Simulation summary

At the r²SCAN level, trigonal CaSc4B4ON2 (P-3m1, #164) shows a cell volume per atom of 11.1 Å3/atom.
According to r²SCAN, a (132)-oriented surface of orthorhombic Zn2CoO3 (Imm2, #44) has a surface energy of 1.12 J m-2.
At the r2SCAN+U level, orthorhombic KFePtO4 (Pmmn, #59) (remark: without scattering by spins) shows a BTE-calculated LTC along the a axis at 300 K using r2SCAN+U of 13.93 W/(m·K), a r2SCAN+U phonon thermal conductivity in the b direction at 300 K from the Boltzmann transport equation of 2.40 W/(m·K), a r²SCAN+U Boltzmann transport lattice thermal conductivity κ_lat along [001] at 300 K of 8.54 W/(m·K), a lattice thermal conductivity along the most conductive direction at 300 K (BTE, r2SCAN+U) of 13.93 W/(m·K) and a κl,avg (300 K, isotopically pure, BTE, r²SCAN+U) of 8.41 W/(m·K).
According to r2SCAN+rVV10, triclinic Sn7Te2Cl10 (P1, #1) has a magnetic moment of 0.00 Bohr magnetons per atom.